Mg₂In₃Sn₃ (#47) | DFT-r2SCAN | plasma frequency 7.88 eV | rms electron group velocity at E_F 12.1 ×10⁵ m/s | resistivity–mean free path product (ρλ) 10.1 ×10⁻¹⁶ Ω m² | lowest Drude plasma frequency 7.42 eV | largest principal plasma frequency 8.37 eV | resistivity × MFP along the best axis 8.93 ×10⁻¹⁶ Ω m²
CuBr₂ (#12) | r2SCAN+rVV10 | atomic volume 25.6 Å3/atom
RbCuCoBr₅ (#15) | r2SCAN+U+rVV10 | V_zz(Rb) 1.95 ×10²¹ V/m² | asymmetry parameter η of the Rb EFG tensor 0.29 | absolute value of the nuclear quadrupole coupling constant of rubidium 6.31 MHz | highest ν_NQR(Rb) 3.20 MHz | V_zz(Cu) -10.9 ×10²¹ V/m² | asymmetry parameter η of the Cu EFG tensor 0.11
Hf₆Sn₂Si (#189) | DFT-r2SCAN | CIE L* 80 | CIELAB a* -5 | CIELAB yellow-blue coordinate b* 14 | CIE 1976 a,b chroma 15
Ba₃Zn (#63) | r2SCAN+rVV10 | magnetic moment at the Zn site -0.22 Bohr magnetons
Y₄Si₇ (#25) | DFT-r2SCAN | C_abs/V of a small sphere in water (400–700 nm) 15 μm²/μm³ | C_abs/V of a small sphere in water (700–1350 nm) 4.9 μm²/μm³
PbRu(PO₄)₂ (#12) | DFT-r2SCAN | Pb 6s PDOS per atom integrated over occupied states 1.9 | Pb 6s-band center vs. VBM (occupied states) -6.21 eV | Pb 6p PDOS per atom integrated over occupied states 0.7 | Pb 6p-band center vs. VBM (occupied states) -4.78 eV | Ru 4d PDOS per atom integrated over occupied states 5.9 | Ru 4d-band center vs. VBM (occupied states) -3.68 eV
EuGa₄ (#139) | DFT-r2SCAN | ΔH_f -0.50 eV/atom
BiCu₆O₈ (#225) | r2SCAN+U | shortest Cu–O distance 1.94 angstrom | shortest Bi–O distance 2.33 angstrom
Y3Ni8Zn (R3m) | DFT-r2SCAN | N(E_F) 0.62 per eV per atom
Ca2Ni5Zn5 (Pmmm) | DFT-r2SCAN | R at λ = 450 nm 46 % | R at λ = 550 nm 57 % | R at λ = 633 nm 63 % | R at λ = 650 nm 64 %
MnO(PO₄) (#15) | r2SCAN+U | shortest P–O distance 1.53 angstrom | shortest Mn–O distance 1.86 angstrom